Simulation summary

Pd5ZnIn2 in Pbam, orthorhombic | r²SCAN | formation enthalpy -0.58 eV atom⁻¹
CuMg2(PO4)2 in P-1, triclinic | r²SCAN | magnetic moment per atom 0.08 μB/atom
BaAgAl2 in R-3m | r²SCAN | formation enthalpy -0.24 eV atom⁻¹
K2Au2USe4 in C2/m, monoclinic | r2SCAN+rVV10 | shortest Au–Se distance 2.58 Å | shortest U–Se distance 2.85 Å | shortest K–Se distance 3.28 Å
BaCo2Cl6 in C2/c, monoclinic | r2SCAN+U+rVV10 | computed band gap 3.35 eV
Ca3Ag4Zn2 in C2/m, monoclinic | r²SCAN | DOS(E_F) 0.48 per eV per atom
Hf4ZnGaC2 in P-6m2, hexagonal | r²SCAN | average net Bader charge per Hf atom 1.66 e | average net Bader charge per Zn atom -1.04 e | average net Bader charge per Ga atom -1.09 e | average net Bader charge per C atom -2.26 e
Cs2TlIrF6 in Fm-3m, cubic | HSE06 | computed band gap 4.19 eV
MnPa2S6 in Pnnm, orthorhombic | r2SCAN+rVV10 | average net Bader charge per Mn atom 1.30 e | average net Bader charge per Pa atom 2.37 e | average net Bader charge per S atom -1.01 e
Rb2Cu3F8 in C2/m | r2SCAN+U | shortest Cu–F distance 1.89 Å | shortest Rb–F distance 2.69 Å
BaY2Si6 in P6/mmm, hexagonal | r²SCAN | free-carrier plasma energy without interband screening 5.23 eV | smallest principal value of unscreened ħω_p 3.85 eV | lowest-energy plasmon 14.31 eV | Q_LSP (−ε′/ε″) at 633 nm 1.1 | α_s (opaque sample) 31 % | light transmittance τ_v of a 10 nm layer 28 %
Hf6CrAs2 in P-62m | r²SCAN | volume 19.1 Å³ per atom